DFT results

r²SCAN gives Cu<sub>3</sub>O<sub>4</sub> (space group P2<sub>1</sub>/c) a d<sub>NN</sub>(Cu–O) of 1.85 angstrom. r²SCAN predicts that Sc<sub>3</sub>CoPt (space group P-1) has a d<sub>NN</sub>(Sc–Co) of 2.58 angstrom and a d<sub>NN</sub>(Sc–Pt) of 2.68 angstrom. r²SCAN+rVV10 predicts that Cs<sub>2</sub>TlPbBr<sub>6</sub> (space group P2<sub>1</sub>/c) has a d<sub>NN</sub>(Pb–Br) of 2.93 angstrom, a d<sub>NN</sub>(Tl–Br) of 2.94 angstrom and a d<sub>NN</sub>(Cs–Br) of 3.66 angstrom. r²SCAN predicts that UMn<sub>5</sub>P<sub>3</sub> (space group Pnma) has a d<sub>NN</sub>(Mn–P) of 2.32 angstrom and a d<sub>NN</sub>(U–P) of 2.84 angstrom. r²SCAN+rVV10 predicts that Cu<sub>2</sub>CrTe<sub>4</sub> (space group P-42m) has a d<sub>NN</sub>(Cr–Te) of 2.52 angstrom and a d<sub>NN</sub>(Cu–Te) of 2.55 angstrom. r²SCAN+rVV10 predicts that K3Er2YSe6 (space group C2/m) has a d<sub>NN</sub>(Er–Se) of 2.85 angstrom, a d<sub>NN</sub>(Y–Se) of 2.87 angstrom and a d<sub>NN</sub>(K–Se) of 3.25 angstrom. r²SCAN+rVV10 gives Ba<sub>3</sub>GaAs (space group C2/m) a Ga–Ga nearest-neighbor distance of 2.76 angstrom, a d<sub>NN</sub>(Ba–Ga) of 3.27 angstrom and a d<sub>NN</sub>(Ba–As) of 3.28 angstrom. r²SCAN predicts that Li<sub>3</sub>HfV<sub>2</sub>Se<sub>6</sub> (space group C2/m) has a d<sub>NN</sub>(V–Se) of 2.60 angstrom, a d<sub>NN</sub>(Hf–Se) of 2.65 angstrom and a d<sub>NN</sub>(Li–Se) of 2.71 angstrom. r²SCAN gives Mg<sub>4</sub>AgZn (space group I422) a d<sub>NN</sub>(Ag–Zn) of 2.66 angstrom and a d<sub>NN</sub>(Mg–Ag) of 2.84 angstrom. r²SCAN+U predicts that Mg<sub>2</sub>Mn<sub>3</sub>O<sub>7</sub> (space group P-1) has a d<sub>NN</sub>(Mn–O) of 1.83 angstrom and a d<sub>NN</sub>(Mg–O) of 1.93 angstrom. r²SCAN predicts that CrFe<sub>14</sub>Al (space group P4/mmm) has a Fe–Fe nearest-neighbor distance of 2.46 angstrom, a d<sub>NN</sub>(Cr–Fe) of 2.50 angstrom and a d<sub>NN</sub>(Fe–Al) of 2.51 angstrom. r²SCAN+rVV10 predicts that Y<sub>6</sub>GeSe<sub>4</sub> (space group Cmcm) has a d<sub>NN</sub>(Y–Se) of 2.79 angstrom and a d<sub>NN</sub>(Y–Ge) of 2.89 angstrom. r²SCAN predicts that Ca3Ga3Al2 (space group Cmcm) has a d<sub>NN</sub>(Ga–Al) of 2.63 angstrom and a d<sub>NN</sub>(Ca–Ga) of 3.14 angstrom. r²SCAN gives YMgZn<sub>10</sub> (space group Pmmm) a Zn–Zn nearest-neighbor distance of 2.50 angstrom, a d<sub>NN</sub>(Mg–Zn) of 2.85 angstrom and a d<sub>NN</sub>(Y–Zn) of 3.07 angstrom. r²SCAN predicts that Sr2MnRh4Sb3 (space group P-4m2) has a d<sub>NN</sub>(Mn–Rh) of 2.60 angstrom, a d<sub>NN</sub>(Rh–Sb) of 2.60 angstrom and a d<sub>NN</sub>(Sr–Sb) of 3.38 angstrom. r²SCAN gives CuAg<sub>12</sub>Au<sub>3</sub> (space group P4/mmm) an Ag–Ag nearest-neighbor distance of 2.81 angstrom, a d<sub>NN</sub>(Cu–Ag) of 2.81 angstrom and a d<sub>NN</sub>(Ag–Au) of 2.89 angstrom. r²SCAN predicts that TaNbW2 (space group P4/mmm) has a d<sub>NN</sub>(Nb–W) of 2.79 angstrom and a d<sub>NN</sub>(Ta–W) of 2.80 angstrom. r²SCAN+rVV10 predicts that Rb2K3AgBr6 (space group C2/m) has a d<sub>NN</sub>(Ag–Br) of 2.85 angstrom, a d<sub>NN</sub>(K–Br) of 3.18 angstrom and a d<sub>NN</sub>(Rb–Br) of 3.33 angstrom. r²SCAN gives Mn<sub>5</sub>Pd<sub>6</sub>Sb (space group P2/m) a d<sub>NN</sub>(Mn–Pd) of 2.70 angstrom and a d<sub>NN</sub>(Pd–Sb) of 2.77 angstrom. r²SCAN+rVV10 gives RbCu<sub>2</sub>OsCl<sub>8</sub> (space group P-1) a d<sub>NN</sub>(Cu–Cl) of 2.24 angstrom, a d<sub>NN</sub>(Os–Cl) of 2.30 angstrom and a d<sub>NN</sub>(Rb–Cl) of 3.29 angstrom. r²SCAN+rVV10 gives K<sub>3</sub>Ce<sub>3</sub>GeS<sub>8</sub> (space group R-3m) a d<sub>NN</sub>(Ge–S) of 2.73 angstrom, a d<sub>NN</sub>(Ce–S) of 2.75 angstrom and a d<sub>NN</sub>(K–S) of 3.16 angstrom. r²SCAN+U predicts that CsBaCoF<sub>6</sub> (space group Imma) has a d<sub>NN</sub>(Co–F) of 1.89 angstrom, a d<sub>NN</sub>(Ba–F) of 2.51 angstrom and a d<sub>NN</sub>(Cs–F) of 2.90 angstrom. r²SCAN predicts that HfFeAl (space group Imma) has a d<sub>NN</sub>(Fe–Al) of 2.54 angstrom, a Fe–Fe nearest-neighbor distance of 2.54 angstrom and a d<sub>NN</sub>(Hf–Fe) of 2.93 angstrom. r²SCAN predicts that Sr<sub>3</sub>Ca<sub>12</sub>Ag (space group P4/mmm) has a d<sub>NN</sub>(Ca–Ag) of 3.50 angstrom, a Ca–Ca nearest-neighbor distance of 3.50 angstrom and a d<sub>NN</sub>(Sr–Ca) of 3.99 angstrom.